Within optB88-vdW, NbSnS2Se2 [P-3m1] (-1.2% biaxial strain in the (0001) plane) is found to have a density of states within about 0.2 eV of the Fermi level of 0.373 states/eV per atom.

Ni2LaAlAs2 [P-3m1, no. 164] was studied in GGA-PBEsol, where its density of states within about 0.2 eV of the Fermi level equals 0.136 states/eV per atom, its Drude plasma energy (in the basal plane) equals 1.632 eV, its Drude plasma energy (along c) equals 2.182 eV, its resistivity times mean free path, ρλ (mean over directions) equals 67.45 10⁻¹⁶ Ω m², its resistivity times mean free path, ρλ (in the basal plane) equals 83.12 10⁻¹⁶ Ω m² and its resistivity times mean free path, ρλ (along c) equals 48.98 10⁻¹⁶ Ω m².

Within rVV10, ordered HgBr0.5I0.5 [P4_2cm, no. 101] is found to have a density of states within about 0.2 eV of the Fermi level of 1.038 states/eV per atom.

Within optB88-vdW, ScCaB4 [P6/mmm, no. 191] is found to have a density of states within about 0.2 eV of the Fermi level of 0.227 states/eV per atom.